Simulation summary

## atom of tungsten bound to the Si-terminated (112) face of tetragonal WSi2 already covered with 14.5 extra silicon atoms per square nanometer, slab area 1.24 × 10⁻¹⁴ cm² per cell
rev-vdW-DF2 results
remark: an adsorbed state may be short-lived; the search may have missed a lower arrangement of the layer
d_min(W–Si), adsorbate W to surface Si: 2.48 Å